DFT results

compound; space group; method; remark; enthalpy of formation [eV atom⁻¹]
Pd2AsTe; P-6m2; RPA@r2SCAN; -; -0.3
Cu2AuTe6; No. 162; DFT (r2SCAN); -; 0.0
Li8ZrSnO8; Amm2; DFT (r2SCAN); -; -2.4
MoRhCoCu; F-43m; hybrid DFT (HSE06); not the ground state; 0.0